{"formula": "Si", "case": "(Ge_Si–Zn_Si) defect complex", "xc": "HSE06", "binding energy of the complex (Ge_Si⁰ + Zn_Si⁺ ⇌ (Ge_Si-Zn_Si)⁺, > 0 is attractive) [eV]": 0.11, "binding energy of the complex (Ge_Si⁰ + Zn_Si⁰ ⇌ (Ge_Si-Zn_Si)⁰, > 0 is attractive) [eV]": 0.10, "binding energy of the complex (Ge_Si⁰ + Zn_Si⁻ ⇌ (Ge_Si-Zn_Si)⁻, > 0 is attractive) [eV]": 0.10, "binding energy of the complex (Ge_Si⁰ + Zn_Si²⁻ ⇌ (Ge_Si-Zn_Si)²⁻, > 0 is attractive) [eV]": 0.06}